Calculated properties

* B_1 on Au(100): transition-state theory on r2SCAN+rVV10 (remark: this method missed its lab check on barriers; the saddle lies beneath the surface; the prefactor is assumed, and may be tenfold off) rate per path of hopping in the easiest direction (25 °C) 0.056 s⁻¹, rate per path of hopping in the easiest direction (100 °C) 46 s⁻¹, rate per path of hopping in the easiest direction (250 °C) 110000 s⁻¹, rate per path of hopping in the easiest direction (400 °C) 8.4e+06 s⁻¹
* diamond-cubic Ge (No. 227), In_Ge–S_Ge pair, at the measured lattice, charge 0, spin 1/2, about C3v symmetry, nucleus: In with 3 Ge at 2.56 Å and 1 S at 2.65 Å, part of the defect, 4.03 Å from the atom with the most spin: r2SCAN on HSE06 geometries (remark: the cell is far too small for this state; sensitive to the k-mesh) net spin on the atom (in its Voronoi cell) 0.007 electrons
* HfO2(001) (monoclinic, clean surface), surface Hf atom (bonded to 7 O; 1.2 Å below the adsorbate-free surface's top heavy atom) beside reacted F2 (split into 2 × F (on Hf)), θ = 0.95 nm⁻²: PBEsol ΔSCF on r2SCAN+rVV10 geometries (remark: its lab check passed, but had no case like this; the surface is metastable, as it has a lower form; its calibration, in a metal, may not carry over; other products may be lower; less sure for a transition metal in a compound) core-level Hf 4f7/2 binding energy (from the vacuum level of the adsorbate-free surface, calibrated to one measured line) 21.65 eV
* HCl-induced splitting of AlCl2(H2O)-PH2 (AlP model cluster) at its Al–P bond under aqueous conditions, 3 more waters included explicitly, 1 mol dm⁻³ etchant with its components already associated, metal first takes up the new ligand: ωB97M-V/C-PCM//B3LYP-D4 (remark: this method missed its lab check; includes the metal's uptake of water; the metal may hold too few waters) Gibbs energy of the product complex relative to the separated reactants (25 °C) -101.6 kJ/mol
* F/Mo(100) at a coverage of 7.6 atoms/nm², recoil ejection of MoF from the surface, outward-normal kick to the whole MoF group incl. shared ligands, 8 Mo-Mo and 1 F-Mo bonds to the surface, Mo 1.60 Å below the highest atom, 0.79 nm² cell, 0 K, single trajectory at 7.767 eV recoil: r2SCAN molecular dynamics magnetic moment within the MoF's atomic spheres (at 174.03 fs) 3.95 μB, magnetic moment within the MoF's atomic spheres (at 219.8 fs) 3.96 μB
* amorphous-phase InGaZnO4, O atom (bonded to 2 In and 2 Zn; 2.65 Å from the defect) at an O vacancy with one H 2.7 Å away (charge -1; as H on metal; the missing O was bonded to 1 In and 2 Zn; the metals nearest to the vacant site are Zn at 1.2 Å, Zn at 1.8 Å, In at 2.3 Å, Ga at 2.9 Å and Ga at 2.9 Å): r2SCAN (remark: such values missed their lab check; a learned potential made the glass; metals trap two of the electrons, and in HSE06 such forms are almost never as stable as charge +1) quadrupole coupling C_Q of ¹⁷O 3.56 MHz, field-gradient asymmetry η 0.15
* a free-standing (-101) film of 8 cation layers cut from monoclinic (P21/c) ZrO2, with 4 H2O taken up on each face per 35 Å² cell: one-shot HSE06 on r2SCAN+rVV10 orbitals and geometries (remark: the same calculation in r2SCAN+rVV10 missed its lab check) surface energy (mean of both faces, relative to the crystal and free H2O at 0 K) -0.45 J/m2
* low quartz (O2Si), Zr_Si–Na_i pair, charge 0, spin 1/2, about C1 symmetry, nucleus: O with 1 Si at 1.59 Å, 1 Zr at 2.06 Å and 1 Na at 2.25 Å, 2.06 Å from the atom with the most spin: HSE06 (remark: this charge is never the stable one) isotropic ¹⁷O hyperfine coupling a -2.44 MHz, axial ¹⁷O hyperfine coupling b (A∥ = a + 2b) -3.56 MHz, quadrupole coupling eQVzz/h of ¹⁷O -2.88 MHz, field-gradient asymmetry η 0.44, net spin on the atom (in its Voronoi cell) 0.054 electrons, net p spin on the atom (in its PAW sphere) 0.010 electrons